Crystal & Space group & Case & Method & Theoretical band gap [eV] \\
\hline
Sn2Cd3Se2Te3 & Imm2 & on the lattice of Sn2Ge3Se2Te3 & DFT (PBEsol) & 0.0 \\
Co2PtNi4 & Imm2 & - & HSE06 hybrid DFT & 0.0 \\